First-principles data

monoclinic LiVTe2 in C2/m by DFT-r2SCAN → interband ε2 (0.5 eV) 7.9, interband ε2 (0.75 eV) 11, interband ε2 (1 eV) 10, interband ε2 (1.25 eV) 4.6, interband ε2 (1.5 eV) 3.8, interband ε2 (2 eV) 5.7
rhombohedral Li6AuSn in R-3m by DFT-r2SCAN → interband ε2 (0.5 eV) 42, interband ε2 (0.75 eV) 18, interband ε2 (1 eV) 13, interband ε2 (1.25 eV) 15, interband ε2 (1.5 eV) 22, interband ε2 (2 eV) 15
cubic YScInAl in F-43m by DFT-r2SCAN → interband ε2 (3 eV) 15, interband ε2 (5 eV) 7.0
hexagonal SrAgP in P-6m2 by DFT-r2SCAN → interband ε2 (3 eV) 12, interband ε2 (5 eV) 7.7
Ir3Zn in C2/m by DFT-r2SCAN → interband ε2 (3 eV) 19, interband ε2 (5 eV) 7.8
tetragonal Sr2Pd4Zn3Sn in P-4m2 by DFT-r2SCAN → interband ε2 (0.5 eV) 99, interband ε2 (0.75 eV) 56, interband ε2 (1 eV) 32, interband ε2 (1.25 eV) 26, interband ε2 (1.5 eV) 18, interband ε2 (2 eV) 11
orthorhombic Ag4InGa2 in Cmmm by DFT-r2SCAN → interband ε2 (0.5 eV) 61, interband ε2 (0.75 eV) 40, interband ε2 (1 eV) 34, interband ε2 (1.25 eV) 36, interband ε2 (1.5 eV) 27, interband ε2 (2 eV) 18
orthorhombic WPt in Pmma by DFT-r2SCAN → interband ε2 (3 eV) 26, interband ε2 (5 eV) 15
orthorhombic ordered Zr0.75Ti0.25Ru in Pmmm by DFT-r2SCAN → interband ε2 (3 eV) 23, interband ε2 (5 eV) 16
Pd12Sn3Ge in P4/mmm by DFT-r2SCAN → interband ε2 (0.5 eV) 41, interband ε2 (0.75 eV) 45, interband ε2 (1 eV) 41, interband ε2 (1.25 eV) 58, interband ε2 (1.5 eV) 54, interband ε2 (2 eV) 37
rhombohedral Sr2PdZn in R3m by r2SCAN+rVV10 → interband ε2 (3 eV) 3.5, interband ε2 (5 eV) 1.9
Sr3Zn3In2 in Cmcm by DFT-r2SCAN → interband ε2 (0.5 eV) 71, interband ε2 (0.75 eV) 35, interband ε2 (1 eV) 26, interband ε2 (1.25 eV) 25, interband ε2 (1.5 eV) 24, interband ε2 (2 eV) 16
tetragonal La3Ni2B2N3 in I4/mmm by DFT-r2SCAN → interband ε2 (3 eV) 9.2, interband ε2 (5 eV) 5.4
Ba2PdCuAl6 in R-3m by DFT-r2SCAN → interband ε2 (0.5 eV) 30, interband ε2 (0.75 eV) 30, interband ε2 (1 eV) 34, interband ε2 (1.25 eV) 35, interband ε2 (1.5 eV) 26, interband ε2 (2 eV) 24
orthorhombic Sc3Sb2Se in Immm by DFT-r2SCAN → interband ε2 (3 eV) 12, interband ε2 (5 eV) 6.8
orthorhombic Hf3RuGa3 in Cmcm by DFT-r2SCAN → interband ε2 (0.5 eV) 72, interband ε2 (0.75 eV) 45, interband ε2 (1 eV) 31, interband ε2 (1.25 eV) 25, interband ε2 (1.5 eV) 22, interband ε2 (2 eV) 17